First-principles data

Q: What does rev-vdW-DF2//r2SCAN+rVV10 give for the reaction Ta(NtBu)(NMe2)3 → C10H26N4Ta* + H* (by C-H scission; Ta(NtBu)(NMe2)3 = (tert-butylimido)tris(dimethylamido)tantalum) on bare (0001) face of ruthenium (1.01 nm² cell) (remark: not checked against measurements)?
A: The reaction energy (from the separated reactants to the adsorbed products) is -3.80 eV.

Task: estimate the r2SCAN+rVV10 result for the reaction C4H7O* + H2O → butanal + OH* at a full inhibitor layer of butanal (bound by butanal → C4H7O* + ½ H2; 5.9 per nm²) on bare (110) face of molybdenum (1.54 nm² cell) (remark: this method missed its lab check on layers' densities and losses; the reference surface relaxed to a lower form).
Answer: reaction energy (from the separated reactants to the adsorbed products) -0.67 eV, reaction energy (from the separated reactants to the separated products) 0.09 eV, reaction energy (from the separated reactants to the separated products, with the surface annealed) -0.05 eV and desorption energy of the gaseous product 0.75 eV